Relaxed structures from a DFT study of MoO2(acac)2 adsorbed on Mo(321) precovered with 16.2 B per nm²

They can include metastable forms and reference structures, such as a clean host or a free molecule. Learned potentials proposed many of the starting structures, and made any amorphous part.

A slab (B27C10H14Mo100O6), relaxed in rev-vdW-DF2 with the first 45 atoms held:
157
Lattice="13.6343 0 0 -5.9991 12.2436 0 0 0 27.5" pbc="T T F"
Mo 0 0 6
Mo 2.363 1.36 6
Mo 4.727 2.721 6
Mo 7.09 4.081 6
Mo 9.453 5.442 6
Mo -1.818 6.802 6
Mo 0.545 8.162 6
Mo 2.909 9.523 6
Mo 5.272 10.883 6
Mo 9.271 0.291 6.841
Mo 11.635 1.652 6.841
Mo 0.364 3.012 6.841
Mo 2.727 4.373 6.841
Mo 5.09 5.733 6.841
Mo 7.453 7.093 6.841
Mo -3.818 8.454 6.841
Mo -1.454 9.814 6.841
Mo 0.909 11.175 6.841
Mo 4.908 0.583 7.683
Mo 7.272 1.943 7.683
Mo 9.635 3.304 7.683
Mo -1.636 4.664 7.683
Mo 0.727 6.025 7.683
Mo 3.09 7.385 7.683
Mo 5.454 8.745 7.683
Mo 7.817 10.106 7.683
Mo -3.454 11.466 7.683
Mo 0.545 0.875 8.525
Mo 2.909 2.235 8.525
Mo 5.272 3.595 8.525
Mo 7.635 4.956 8.525
Mo 9.998 6.316 8.525
Mo -1.272 7.677 8.525
Mo 1.091 9.037 8.525
Mo 3.454 10.397 8.525
Mo 5.817 11.758 8.525
Mo 9.817 1.166 9.366
Mo 12.18 2.526 9.366
Mo 0.909 3.887 9.366
Mo 3.272 5.247 9.366
Mo 5.636 6.608 9.366
Mo 7.999 7.968 9.366
Mo -3.272 9.328 9.366
Mo -0.909 10.689 9.366
Mo 1.454 12.049 9.366
Mo 3.099 0.099 10.205
Mo 5.486 1.445 10.217
Mo 7.83 2.828 10.225
Mo 10.191 4.201 10.211
Mo -1.077 5.563 10.216
Mo 1.265 6.891 10.166
Mo 3.659 8.281 10.187
Mo 5.997 9.604 10.174
Mo -5.257 10.972 10.184
Mo 12.357 0.425 11.01
Mo 3.447 3.079 10.959
Mo -3.076 7.212 11.045
Mo 1.651 9.957 11.035
Mo 1.096 1.765 11.065
Mo 5.853 4.501 11.058
Mo 8.184 5.855 11.086
Mo -0.707 8.598 11.088
Mo 4.014 11.299 11.097
Mo 10.351 2.045 11.947
Mo -0.907 3.481 11.893
Mo 1.478 4.744 11.906
Mo 3.839 6.122 11.896
Mo 6.186 7.504 11.917
Mo -2.69 10.218 11.893
Mo 8.035 0.693 11.958
Mo 8.585 8.842 11.952
Mo -0.34 11.594 11.958
Mo 1.926 7.787 12.549
Mo 6.541 10.484 12.578
Mo 8.485 3.755 12.75
Mo 10.834 5.124 12.747
Mo -4.724 11.838 12.694
Mo 3.701 0.964 12.768
Mo 6.095 2.385 12.771
Mo -0.387 6.492 12.802
Mo 4.173 9.173 12.803
Mo 3.917 3.772 13.283
Mo 12.81 1.333 13.45
Mo -2.554 8.049 13.552
Mo 2.215 10.85 13.615
Mo 1.498 2.508 13.669
Mo 6.162 5.294 13.734
Mo 8.648 6.652 13.673
Mo -0.035 9.397 13.684
Mo 4.7 11.947 13.829
Mo 8.362 1.449 14.418
Mo 10.786 2.726 14.431
Mo -0.471 4.19 14.395
Mo 2.093 5.498 14.435
Mo 4.323 7.012 14.383
Mo 6.644 8.183 14.39
Mo -2.336 10.864 14.36
B 2.19 8.683 14.537
Mo 8.667 9.817 14.463
Mo 6.064 0.059 14.576
B 0.96 7.525 14.643
B 7.099 11.687 14.556
B 4.827 1.97 14.706
B 7.155 3.477 14.693
B 0.753 0.439 14.758
B 2.361 0.585 14.751
B 9.612 4.779 14.774
B 8.008 4.856 14.791
B -1.551 6.179 14.889
B 6.335 10.295 14.902
B 5.435 3.57 15.006
B 3.156 2.095 15.14
B -0.709 7.695 15.123
B 3.957 0.618 15.17
B 6.397 2.152 15.241
B 11.187 4.749 15.197
B 4.22 4.867 15.234
B 0.143 6.184 15.168
B 10.377 6.33 15.175
B 2.772 3.691 15.346
B 5.016 9.32 15.314
O 10.121 1.044 15.358
B 9.544 7.839 15.376
B -1.502 9.128 15.432
B 2.931 9.771 15.49
B -3.155 9.216 15.579
B -2.38 7.689 15.821
O 4.066 9.692 16.314
Mo 3.218 11.781 16.488
O 0.836 11.695 16.644
H -0.059 0.831 17.197
H -1.867 11.756 17.317
O 5.067 12.009 17.306
H 4.887 1.109 17.493
O 8.607 1.23 17.472
H 8.255 3.888 17.455
C 11.538 0.86 17.807
C 0.231 11.723 17.799
C 4.867 0.087 17.903
C 9.397 2.154 17.927
C 12.998 0.813 18.14
C 10.787 2.024 18.054
C 8.699 3.413 18.347
O 2.971 10.757 18.265
H 11.325 2.874 18.472
H 7.238 12.107 18.639
H -0.325 1.66 18.763
H 9.38 4.124 18.828
H 4.539 0.126 18.948
H 7.869 3.17 19.029
C 0.767 11.202 18.983
C 2.045 10.671 19.142
H 0.108 11.188 19.85
H 2.679 8.909 20.154
C 2.435 9.953 20.403
H 3.347 10.405 20.817
H 1.636 9.968 21.153
